First-principles data

Calculations on a Si dangling bond (backed by three C) with B in place of the Si near the interface of nitrided SiO2 on the polar faces of 4H-SiC (interface 1 of nitrided SiO2 on Si-face 4H-SiC (0001), 0.7 Å into the 4H-SiC) with HISS (remark: one site in one model; shallow levels aren't counted) yield a stable charge state across the 4H-SiC band gap of 0.00 e.